Simulation summary

Crystal	Case	Theory	Remark	Transition level above valence band of Si0.5Ge0.5 (+1/-1) [eV]
near-interface V_O–F complex for SiO2 on Si0.5Ge0.5(001) pseudomorphically strained to Si	located in Si0.5Ge0.5, interface 1 at a distance of 0.3 Å	TASK	one site in one model; the same calculation in HSE06 missed its lab check	0.14